1. intermetallic Ca₂LaIr (space group Pnma, orthorhombic), (100) face, 11.3 Å thin film: vdW-DF-cx surface energy 1.21 J/m2
2. BaSrO2 (space group P-6m2), (11-20) surface, 7.3 Å film: r²SCAN surface energy 0.76 J/m2
3. ruthenium iridium silicide Ru₂IrSi₃ (space group P4/mmm, tetragonal), (110) face, 10.4 Å thin film: HSE (remark: doubtful: it includes the strain energy of another functional's geometry) surface energy 0.92 J/m2
4. Li2AuSn2 (space group I41/amd), (001) surface, 14.7 Å film: GGA-PBEsol surface energy 0.99 J/m2
5. Sc4IrCo2 (space group R-3m), (0001) surface, 14.2 Å film: optPBE-vdW (remark: doubtful: it includes the strain energy of another functional's geometry) surface energy 1.10 J/m2
6. TaVSi (space group Pnma), (001) surface, 7.8 Å film: r²SCAN surface energy 3.02 J/m2
7. Mg₂Cd₃Se₂Te₃ (space group I4̄m2, tetragonal), (100) face, 4.5 Å thin film: WC (remark: doubtful: it includes the strain energy of another functional's geometry) surface energy 0.32 J/m2
8. intermetallic Ba₂PdGa₂ (space group C2/m, monoclinic), (010) face, 8.6 Å thin film: PET-MAD-S 1.6 (machine-learned potential) surface energy 0.66 J/m2
9. Bi₂AsS (space group R3̄m, rhombohedral), (112̄0) face, 6.0 Å thin film: r²SCAN+SOC (remark: doubtful: it includes the strain energy of another functional's geometry) surface energy 0.45 J/m2
10. Cu₂SiS₂Se (space group Imm2, orthorhombic), (010) face, 11.0 Å thin film: vdW-DF-cx (remark: doubtful: it includes the strain energy of another functional's geometry) surface energy 0.57 J/m2
11. intermetallic Ru₂Ni (space group Cmcm, orthorhombic), (001) face, 4.2 Å thin film: HSE (remark: doubtful: it includes the strain energy of another functional's geometry) surface energy 2.53 J/m2
12. intermetallic Pt₇Ni₂ (space group P3̄1m, trigonal), (112̄0) face, 7.1 Å thin film: EAM (force field) surface energy 2.50 J/m2
13. intermetallic CaSc₂Pt₃ (space group P4/mmm, tetragonal), (101) face, 12.4 Å thin film: HISS (remark: doubtful: it includes the strain energy of another functional's geometry) surface energy 1.58 J/m2
14. intermetallic VW₈ (space group I4/mmm, tetragonal), (110) face, 19.9 Å thin film: HSEsol (remark: doubtful: it includes the strain energy of another functional's geometry) surface energy 3.95 J/m2
15. copper germanium selenide (Cu₂GeSe₃) (space group Cmc2₁, orthorhombic), (100) face, 17.5 Å thin film: HSE surface energy 0.17 J/m2
16. titanium palladium silicide TiPdSi (space group Pnma, orthorhombic), (110) face, 8.0 Å thin film: GGA-PBEsol surface energy 2.38 J/m2